Calculated properties

A (10$\bar{1}$2) slab of trigonal Ca$_{2}$VO$_{3}$ in P$\bar{3}$m1 was studied in r²SCAN+U (remark: with the H2O split), where its H$_{2}$O adsorption energy (ΔE$_{ads}$) at a cationic metal or metalloid center equals -1.07 eV and its adsorption energy difference (CO minus H$_{2}$O) at a metal or metalloid cation site equals -0.09 eV. A (111) slab of monoclinic Ni$_{2}$Te$_{3}$O$_{8}$ in C2/c was studied in r²SCAN+U, where its H$_{2}$O adsorption energy (ΔE$_{ads}$) at a cationic metal or metalloid center equals -0.93 eV, its CO adsorption energy (ΔE$_{ads}$) at a cationic metal or metalloid center equals -0.48 eV and its adsorption energy difference (CO minus H$_{2}$O) at a metal or metalloid cation site equals 0.45 eV.